At the MACE-MPA-0 (machine-learned potential) level, BPO4 (space group C2) shows a relative energy E_rel (reference: P3121 ordering) of 209.5 meV/atom.